We ran HISS on an O vacancy with 2 added H atoms near the amorphous Al2O3/bixbyite In2O3(001) interface (site in bixbyite In2O3, depth 0.0 Å, origin at interface 1) (remark: one site in one model; a metastable level in HSE06; the passivant doesn't stay bonded at the defect; a nearby site is lower; a lower state of another sort isn't counted; its depth differs with its charge; the same calculation in HSE06 missed its lab check) and found that its transition level above valence band of bixbyite In2O3 (+4/+3) is 2.99 eV.